Task: estimate the HSE result for a ZnAl2Se4(101) slab in No. 121 (t_film = 4.9 Å).
Answer: CBM depth below vacuum 4.67 eV

Q: What does r²SCAN give for the (010) surface of Cu2SiSe3 in Imm2 (11.5 Å film)?
A: The CBM depth below vacuum is 4.42 eV.

Q: What does HSE give for a FeF2(110) slab in No. 12 (t_film = 12.0 Å) (remark: not the ground state)?
A: The CBM depth below vacuum is 2.46 eV.

Task: estimate the TASK result for an ordered In0.5Ga0.5S(100) slab in No. 11 (t_film = 12.7 Å).
Answer: CBM depth below vacuum 3.36 eV

Task: estimate the HSE result for a Li2PbF6(11-20) slab in No. 162 (t_film = 5.0 Å).
Answer: CBM depth below vacuum 5.58 eV

Q: What does r²SCAN give for a Ca3CrN3(001) slab in No. 63 (t_film = 12.5 Å)?
A: The CBM depth below vacuum is 2.80 eV.

Q: What does HSE give for the P_S defect in a sheet of NbS2H (1 out of 18) (remark: doubtful)?
A: The CBM depth below vacuum is 6.13 eV.

Task: estimate the SOGGA result for an isolated sheet of TiPtSe4 in No. 12 (2L).
Answer: CBM depth below vacuum 4.80 eV

Task: estimate the vdW-DF2 result for the (100) surface of Si2CSn in Fmm2 (5.5 Å film).
Answer: CBM depth below vacuum 4.64 eV

Q: What does GGA-PBEsol give for the (100) surface of Sc2InGa2N5 in C2/m (10.4 Å film)?
A: The CBM depth below vacuum is 4.40 eV.

Q: What does rev-vdW-DF2 give for an isolated sheet of Sb2SeTe2 in No. 2 (1-layer)?
A: The CBM depth below vacuum is 4.64 eV.

Q: What does LDA give for a SrV3O8(110) slab in No. 12 (t_film = 9.3 Å)?
A: The CBM depth below vacuum is 4.59 eV.